DFT results

| Formula | Space group | Case | Method | Volume [Å3/atom] |
|---|---|---|---|---|
| LiScS2 | R-3m | under an applied pressure of 4 GPa | PET-OMat-S (machine-learned potential) | 16.9 |